Calculated properties

When NaCuCo2O4 (P-3m1, #164) is calculated with r2SCAN, the calculated least direct gap is 1.73 eV.
We ran HSE06 on Ra4PbTe5 (I4/mmm) and found that its calculated least direct gap is 1.97 eV.